{"formula": "LiCa3OsO6", "sg": "R-3c", "case": "(10-11) surface, ending in half a plane of LiCa over O", "xc": "r2SCAN", "surface energy [J/m2]": 1.67}
{"formula": "BaAg₂O₂ (101) surface", "sg": "I4₁/amd, #141", "case": "top layer half a plane of Ag, then BaO, from the bulk band edges", "xc": "r2SCAN", "electron affinity [eV]": 1.74}
{"formula": "Ca₄AsPO", "sg": "I4mm, #107", "case": "substitutional C on the As site", "xc": "r²SCAN with HSE06 band edges", "transition level above valence band (+1/0) [eV]": 0.37, "transition level below conduction band (+1/0) [eV]": 1.66, "transition level above valence band (0/-1) [eV]": 0.92, "transition level below conduction band (0/-1) [eV]": 1.11}
{"formula": "Ta₅B₆", "sg": "Cmmm, #65", "xc": "r2SCAN", "states at Fermi level with spin-orbit coupling [per eV per atom]": 0.23, "cohesive energy with spin-orbit coupling [eV/atom]": 7.64}